Formula & Symmetry & Case & Theory & Result \\
\hline
stibnite Sb2S3 & Pnma & Cd on Sb's site, on the 4c site with 6 S neighbours at a mean 2.84 Å & DD-RSH-CAM & distance from the Cd atom to its nearest neighbour, S (charge +1) 2.57 Å; displacement of the Cd atom from the lattice site (charge +1) 0.87 Å; distance from the Cd atom to its nearest neighbour, S (charge -1) 2.56 Å; displacement of the Cd atom from the lattice site (charge -1) 0.50 Å \\
Ge$_{4}$SeS$_{3}$ & P$\bar{1}$ & cadmium at the germanium position ($\mathrm{Cd_{Ge}}$), chemically ordered alloy, 2i site, 3 S neighbors, mean bond length 2.44 Å & DD-RSH-CAM & distance from the Cd atom to its nearest neighbour, S (charge 0) 2.58 Å; displacement of the Cd atom from the lattice site (charge 0) 0.33 Å; distance from the Cd atom to its nearest neighbour, S (charge -2) 2.65 Å; displacement of the Cd atom from the lattice site (charge -2) 0.33 Å \\